Calculated properties

- MgO (space group Fm-3m), Li on Mg's site next to N on O's site, charge 0, spin 1, about C2v symmetry, nucleus: Mg with 5 O at 2.03 to 2.12 Å and 1 N at 2.19 Å, 2.19 Å from the atom with the most spin, mean of 4 alike: HSE06 (remark: the sign means little, as η is near 1) quadrupole coupling eQVzz/h of ²⁵Mg 1.90 MHz, field-gradient asymmetry η 0.95